Simulation summary

Task: estimate the r2SCAN result for monoclinic CaPb2UO6 (space group P21/c, monoclinic).
Answer: density 8.32 g/cm³, energy above competing phases 61 meV/atom and cohesive energy 5.55 eV/atom

Task: estimate the r²SCAN+rVV10 result for a (11-1)-oriented monoclinic NaSbI4 surface (space group P2/c, monoclinic).
Answer: surface energy 0.20 J/m²